Computed values

Formula, Space group, System, Functional, Remark, Result, measured
Al3Ru2, -, "thin film exposing the (001) face, about 7 Å thick, with nickel in place of the outermost aluminum", DFT-PBE, -, density of states within about 0.2 eV of the Fermi level 1.546 states/eV per atom; spin polarisation near the Fermi level -29.61 %; largest spin moment on one atom 0.627 μB, -
In2NP, P3m1, "Zn substituting for In (next to 3 N and 1 P), 1-in-18 replacement", DFT-PBE, -, lattice constant a 3.841 Å; lattice constant c 6.466 Å; mean distance from the doped site to its 4 nearest neighbours 2.294 Å; change in volume per atom -1.558 %, -
AsGa3In3Sb5, Cm, -, PET-MAD-S 1.6 (machine-learned potential), -, volume 31 Å³ per atom, -
ReSTe, F-43m, "(001) surface, 10.0 Å film", PET-OMAD-S+D3(BJ) (machine-learned potential), -, surface energy 1.0 J/m², -
layered hexagonal AlN (10-10) surface, -, thickness t = 14.3 Å, MACE-MPA-0 (machine-learned potential), -, surface energy 1.7 J/m², -
orthorhombic Sb2Se3, -, "I substituting for Se (3-fold site), 1-in-24 replacement", DFT-r2SCAN, doubtful: it includes the strain energy of another functional's geometry, substitution energy 0.4 eV, -
Mg3O4Zn, Pm-3m, -, DFT (LDA), -, volume 9 Å³ per atom, -
HfPtS2Se2, Pm, "atomically thin sheet, 1 layer thick", HSE06@PBE, doubtful, ionization energy 6.2 eV, -
AuBe5-type Cu5Zr, -, "neutral Cu vacancy (16-fold site), 24-atom supercell", DFT-PBE, -, density of states within about 0.4 eV of the Fermi level 0.485 states/eV per atom, -
MgSe2Zn, P3m1, "Br substituting for Se (site 2 of 6), 1-in-18 replacement", DFT-PBE, -, lattice constant a 4.170 Å; lattice constant c 20.53 Å; mean distance from the doped site to its 4 nearest neighbours 2.804 Å; change in volume per atom 2.117 %, -
AlF8GaNa2, Amm2, -, LAK, -, computed band gap 6.6 eV, -
CoCu2O3 (100) surface, Pmmn, thickness t = 3.8 Å, DFT-PBE, not the ground state, electron affinity 5.7 eV, -
GeN4Si2, Cc, "Sb substituting for Ge, 1-in-4 replacement", DFT-PBE, -, substitution energy 3.7 eV, -
Mo4S3Te5, P3m1, "Sb substituting for Te (site 1 of 5), 1-in-15 replacement", rev-vdW-DF2, doubtful, net spin moment of the cell 0.000 μB; largest spin moment on one atom 0.000 μB, -
spinel O4SnZn2, -, "neutral Sn vacancy, 28-atom supercell", PBE+D3, -, net spin moment of the cell 4 μB; largest spin moment on one atom 0.732 μB, -
AlF4Li (110) surface, P-43m, thickness t = 8.8 Å, vdW-DF-cx, -, computed smallest direct gap 6.618 eV, -
AlAsInP (11-20) surface, P3m1, thickness t = 4.1 Å, GLLB-SC, -, computed smallest direct gap 3.737 eV, -
Ge2MoSi2W (010) surface, Amm2, thickness t = 9.3 Å, PET-OMat-S (machine-learned potential), -, surface energy 1.7 J/m², -
GeO4Sn, Cmmm, -, PET-MAD-S 1.6 (machine-learned potential), -, volume 11 Å³ per atom, -
Ge2SiSn (11-20) surface, R3m, 4.1 Å thick hydrogen-passivated film, DFT-PBE, -, ionization energy 5.0 eV, -
C5Ti4W, R-3m, "Nb substituting for Ti (site 2 of 2), 25% Nb substitution", DFT-PBE, -, density of states within about 0.4 eV of the Fermi level 0.316 states/eV per atom, -
AsIn2N (11-20) surface, P3m1, thickness t = 7.7 Å, PBE+D4, -, electron affinity 4.5 eV, -
TiNbSi4, F222, "(110) surface, 6.2 Å film", PET-OMat-S (machine-learned potential), -, surface energy 2.3 J/m², -
2H-Te2W, -, -, rev-vdW-DF2, -, volume 26 Å³ per atom, -
MgO4Zn3 (11-20) surface, P3m1, thickness t = 6.5 Å, DFT-PBE, -, ionization energy 5.9 eV, -
GeHfO8SiTi, Pm, -, MACE-MPA-0 (machine-learned potential), -, volume 10 Å³ per atom, -
rock salt NY, -, -, BLYP, doubtful: it includes the strain energy of another functional's geometry, formation energy -2.0 eV per atom, "formation enthalpy -71.5 kcal/mol (fcc, 298 K)"
MgTe2Zn, P-4m2, "In substituting for Zn, 1-in-8 replacement", DFT-PBEsol, -, lattice constant a 4.449 Å; lattice constant c 6.336 Å; mean distance from the doped site to its 4 nearest neighbours 2.928 Å; change in volume per atom 2.442 %, -
FeMnNi2, P4/mmm, -, SevenNet-0 (machine-learned potential), -, lowest optical phonon at the zone centre (negative if imaginary) 100.2 cm⁻¹, -
AlF3, -, atomically thin sheet, DFT-PBE, -, ionization energy 10.6 eV, -
Ge2SSe, -, "neutral Ge vacancy (5-fold site) in a sheet, 36-atom host supercell, chemical potentials taken from the elemental phases", DFT-PBEsol, -, formation energy 1.0 eV, -
kyanite (Al2O5Si), P-1, "neutral antisite Al on the Si sublattice (site 1 of 2), 32-atom host supercell, chemical potentials taken from the elemental phases", vdW-DF-cx, doubtful: it includes the strain energy of another functional's geometry, formation energy 2.2 eV, -